First-principles data

first transition state in the aqueous cleavage of the Si-F bond of Si(OH)F2-F by acid hydrolysis with H3O⁺, 3 further explicit waters, etchant at 1 mol/L, associative path; at this point: Si-O forms; B3LYP-D4/C-PCM; length of the Si–F bond to the leaving group 1.601 Å; abs(ν_imag) 114 1/cm; Si···O distance for the bond being formed 2.223 Å; angle between the forming bond and the leaving-group bond 80 deg
the reactant complex of the gas-phase ligand exchange WF6 + SiH3N(CH3)2 → W(N(CH3)2)F5 + SiH3F, singlet; ωB97X-D3(BJ); Si-F bond distance (bond that forms during the reaction) 2.49 Å; Si–F Mayer BO (bond made in the reaction) 0.09
MoF₆···Si(NH₂)₄ reactant complex on the gas-phase pathway to Mo(NH₂)F₅ + SiF(NH₂)₃, singlet; second reactant: a molecular model of an amino group; surface modeled: silicon nitride; ωB97X-D3(BJ); Si-F bond distance (bond that forms during the reaction) 2.83 Å; Si–F Mayer BO (bond made in the reaction) 0.03
gaseous SiF(OMe)⁻, doublet, anion of: fluoro(methoxo)silicon; ωB97X-D3(BJ) (remark: the ion is at best metastable); d(Si–F) 1.698 Å; d(Si–O) 1.724 Å; F–Si–O valence angle 98 deg
gaseous SiFCl2Br⁺, doublet, cation of: bromodichlorofluorosilane; ωB97X-D3(BJ); d(Si–F) 1.552 Å; length of the shortest bond between central Si and ligand Cl 1.955 Å; longest Si–Cl distance from the central atom to a ligand 2.022 Å; d(Si–Br) 2.275 Å; minimum bond angle θ(Br–Si–Cl) 84 deg; largest Br–Si–Cl bond angle 114 deg
second intermediate in the aqueous cleavage of the Si-F bond of SiF3-F by H3PO4, 3 further explicit waters, etchant at 1 mol/L, associative path; at this point: adduct; B3LYP-D4/C-PCM; length of the Si–F bond to the leaving group 1.713 Å
the first transition state in the aqueous cleavage of the Si-F bond of Si(OH)3-F by NH3, 3 further explicit waters, etchant at 1 mol/L, associative path; at this point: Si-N forms; B3LYP-D4/C-PCM; length of the Si–F bond to the leaving group 1.637 Å; abs(ν_imag) 80 1/cm; Si···N distance for the bond being formed 2.677 Å; angle between the forming bond and the leaving-group bond 175 deg
the transition state of the gas-phase reaction MoF6 + SiH(NH2)3 → MoHF5 + SiF(NH2)3, singlet path; second reactant: a molecular model of a hydride on nitride; surface modeled: silicon nitride; ωB97X-D3(BJ); incipient Si–F bond distance 2.25 Å; MBO of the forming Si–F bond 0.21
gaseous SiF(OMe)2, name: fluorodimethoxosilicon; ωB97X-D3(BJ); d(Si–F) 1.604 Å; center–ligand internuclear distance R(Si–O) 1.628 Å; minimum bond angle θ(F–Si–O) 106 deg; largest F–Si–O bond angle 110 deg; O-Si-O bond angle 108 deg
gaseous SiF2(NHMe), name: difluoro(methylamido)silicon; ωB97X-D3(BJ); center–ligand internuclear distance R(Si–F) 1.603 Å; d(Si–N) 1.701 Å; F-Si-F bond angle 109 deg; minimum bond angle θ(F–Si–N) 107 deg; largest F–Si–N bond angle 108 deg
the first intermediate in the aqueous cleavage of the Si-F bond of Si(OSiH3)2(OH)-F (a cluster model of fluorinated SiO2) by water (helped by HF), 3 further explicit waters, etchant at 1 mol/L, associative path; at this point: adduct; B3LYP-D4/C-PCM; length of the Si–F bond to the leaving group 1.715 Å
product complex for the gas-phase ligand-exchange reaction RhF₆ + SiH₂Cl₂ → RhClF₅ + SiH₂ClF, total spin 3/2; ωB97X-D3(BJ); Si-F bond distance (bond that forms during the reaction) 1.59 Å; Si–F Mayer BO (bond made in the reaction) 1.20
gaseous SiF4, name: silicon tetrafluoride; ωB97X-D3(BJ); center–ligand internuclear distance R(Si–F) 1.568 Å; narrowest F–Si–F angle 109 deg; largest F–Si–F bond angle 110 deg
second intermediate in the aqueous cleavage of the Si-F bond of SiH3-F by water, 3 further explicit waters, in pure water, associative path; at this point: adduct; B3LYP-D4/C-PCM; length of the Si–F bond to the leaving group 1.769 Å; d(Si–O) of the new bond 1.870 Å; entering group–reaction centre–leaving group bond angle 177 deg
intermediate in the aqueous cleavage of the Si-F bond of Si(OH)3-F by water (helped by HF), 3 further explicit waters, etchant at 1 mol/L, associative path; at this point: adduct; B3LYP-D4/C-PCM; length of the Si–F bond to the leaving group 1.708 Å
precursor complex in the gas-phase ligand metathesis of InF₃ with Si₂H₆ giving InHF₂ and SiH₃SiH₂F, 2S+1 = 1; ωB97X-D3(BJ); Si-F bond distance (bond that forms during the reaction) 2.96 Å; Si–F Mayer BO (bond made in the reaction) 0.04
gaseous SiF3(NHiPr); PBE0-D3(BJ); distance from the central Si to the ligand F atom 1.578 Å; distance from the central Si to the ligand N atom 1.667 Å; intrinsic atomic orbital (IAO) charge of the central Si atom 1.99 e; q(Si) of the central atom from Bader analysis 3.29 e
gaseous SiF4(py), py: pyridine; PBE0-D3(BJ); distance from the central Si to the ligand F atom 1.596 Å; distance from the central Si to the ligand N atom 2.096 Å; intrinsic atomic orbital (IAO) charge of the central Si atom 2.03 e; q(Si) of the central atom from Bader analysis 3.33 e
TS for the homogeneous vapor-phase exchange of ligands that converts SiF₄ and AlCl₃ into SiClF₃ and AlCl₂F, singlet pathway; ωB97X-D3(BJ); breaking Si–F bond length 1.79 Å; order of the breaking silicon-fluorine bond from Mayer analysis 0.66; breaking Al–Cl bond length 2.21 Å; order of the breaking aluminum-chlorine bond from Mayer analysis 0.77; incipient Si–Cl bond distance 2.34 Å; MBO of the forming Si–Cl bond 0.66
gaseous SiF3(OCH2CF3)⁺, doublet, cation of: trifluoro(2,2,2-trifluoroethoxy)silane; ωB97X-D3(BJ); center–ligand internuclear distance R(Si–F) 1.552 Å; d(Si–O) 1.706 Å; narrowest F–Si–F angle 113 deg; largest F–Si–F bond angle 114 deg; minimum bond angle θ(F–Si–O) 105 deg; largest F–Si–O bond angle 106 deg
first intermediate in the aqueous cleavage of the Si-F bond of Si(OH)2F-F by water, 3 further explicit waters, in pure water, associative path; at this point: adduct; B3LYP-D4/C-PCM; length of the Si–F bond to the leaving group 1.634 Å
precursor complex in the gas-phase ligand metathesis of WOF₄ with SiH₂Cl₂ giving WOClF₃ and SiH₂ClF, 2S+1 = 1; ωB97X-D3(BJ); Si-F bond distance (bond that forms during the reaction) 2.91 Å; Si–F Mayer BO (bond made in the reaction) 0.03
second transition state in the aqueous cleavage of the Si-F bond of Si(OSiH3)3-F (a cluster model of fluorinated SiO2) by OH⁻, 3 further explicit waters, etchant at 1 mol/L, associative path; at this point: Si-F breaks; B3LYP-D4/C-PCM; length of the Si–F bond to the leaving group 2.126 Å; abs(ν_imag) 125 1/cm
gaseous SiF3Br⁺, doublet, cation of: bromotrifluorosilane; ωB97X-D3(BJ); center–ligand internuclear distance R(Si–F) 1.542 Å; d(Si–Br) 2.369 Å; minimum bond angle θ(Br–Si–F) 99 deg; largest Br–Si–F bond angle 103 deg; narrowest F–Si–F angle 115 deg; largest F–Si–F bond angle 116 deg